Calculated properties

Q: What does RPBE//rev-vdW-DF2 give for SiH$_{2}$CH$_{3}$(ads) → CH$_{3}$(ads) + SiH$_{2}$(ads) on mixed-terminated (Co/Si) CoSi(100) (remark: not checked against measurements)?
A: The reaction energy for separately adsorbed reactants and products is 0.36 eV.

Task: estimate the rev-vdW-DF2 result for the elementary step *NiF → *Ni + *F on the Si-terminated (111) surface of NiSi$_{2}$ (remark: this method puts whole depositions too far uphill).
Answer: reaction energy for separately adsorbed reactants and products -1.60 eV

Q: What does rev-vdW-DF2 give for dissociation of adsorbed cyclo[C(CHC)CHCHCHCHCH] into cyclo[C(CC)CHCHCHCHCH]* and H* on Ru(10-15) (remark: not checked against measurements)?
A: The reaction energy for separately adsorbed reactants and products is 0.07 eV.

Task: estimate the rev-vdW-DF2 result for the reaction Mo(N(CH3)2)3* → Mo(N(CH3)2)2* + N(CH3)2* on Si-terminated tetragonal MoSi2(112) (remark: this method puts whole depositions too far uphill).
Answer: reaction energy for separately adsorbed reactants and products -1.00 eV

Q: What does r2SCAN+rVV10 give for the reaction Si-H* + RuCpEt(CO)2 → Si-RuEt(CO)2* + CpH (RuCpEt(CO)2 = dicarbonyl(cyclopentadienyl)(ethyl)ruthenium) on Si(100)-(2×1), with one H on each dimer atom (1.18 nm² cell) (remark: not checked against measurements)?
A: The ΔE$_{rxn}$ (separated reactants → adsorbed products) is 0.60 eV, the reaction energy between isolated reactants and isolated products is 1.28 eV and the desorption energy of the gaseous by-product is 0.67 eV.

Task: estimate the ωB97M-V//r2SCAN+rVV10 result for the reaction [C4H10O3P]* + Mo(CO)6 → [C4H10O3P]Mo(CO)5* + CO at a full inhibitor layer of butylphosphonic acid (bound by BuPO3H2 + OH* → PC4H10O3* + H2O; 5.4 per nm²), less one molecule per cell, on amorphous Al$_{2}$O$_{3}$ film surface with an areal OH density of 7.2/nm² (1.11 nm² cell) (remark: not checked against measurements; one patch of a glass that a learned potential made; the reference layer relaxed to a lower form; the slab has a lower form).
Answer: ΔE$_{rxn}$ (separated reactants → adsorbed products) 1.02 eV and reaction energy between isolated reactants and isolated products 1.01 eV

Q: What does rev-vdW-DF2//r2SCAN+rVV10 give for the reaction RuO4 → RuO3* + O* at a full inhibitor layer of 1-hexyne (bound by BuCCH → C6H9* + ½ H2; 6.1 per nm²), less one molecule per cell, on bare Cu(111) (1.48 nm² cell) (remark: not checked against measurements)?
A: The ΔE$_{rxn}$ (separated reactants → adsorbed products) is -2.26 eV.

Task: estimate the r2SCAN+rVV10//rev-vdW-DF2 result for CCHCHCCHC(ads) → CCHCHC(ads) + CHC(ads) on Rh(111) (remark: not checked against measurements; the slab's lower magnetic state isn't used).
Answer: reaction energy for separately adsorbed reactants and products 0.19 eV

Task: estimate the rev-vdW-DF2 result for the decomposition of adsorbed Rh(CH$_{3}$C(CH$_{2}$)CH$_{3}$)F$_{5}$ to adsorbed RhF$_{5}$ and CH$_{3}$C(CH$_{2}$)CH$_{3}$ species on the Al/Rh-terminated (110) surface of RhAl (remark: this method puts whole depositions too far uphill).
Answer: reaction energy for separately adsorbed reactants and products -0.90 eV

Q: What does optB88-vdW//rev-vdW-DF2 give for the elementary step Al(CH$_{3}$)$_{2}$Cl* → Al(CH$_{3}$)$_{2}$* + Cl* on the Al-terminated (001) surface of θ-phase CuAl$_{2}$ at a preadsorbed N coverage of 10.9 nm⁻² (1.46 nm² cell) (remark: this method puts whole depositions too far uphill; the surface itself rearranges; may include a further rebuilding of the surface)?
A: The reaction energy for separately adsorbed reactants and products is 0.75 eV.

Task: estimate the rev-vdW-DF2//r2SCAN+rVV10 result for the reaction [C4H9S]* + MoO2Br2 → Br* + [C4H9S]MoO2Br* at a full inhibitor layer of butanethiol (bound by BuSH → C4H9S* + ½ H2; 5.6 per nm²), less one molecule per cell, on pristine (100) surface of TiN (1.78 nm² cell) (remark: not checked against measurements; in the adsorbed product the ligand only bridges to the surface; other bonds change too; the reference layer relaxed to a lower form).
Answer: ΔE$_{rxn}$ (separated reactants → adsorbed products) -1.52 eV

Task: estimate the rev-vdW-DF2 result for the elementary step Al(C$_{2}$H$_{5}$)Cl* → AlCl* + C$_{2}$H$_{5}$* on Al-terminated γ-phase TiAl(110) (remark: this method puts whole depositions too far uphill).
Answer: reaction energy for separately adsorbed reactants and products 0.36 eV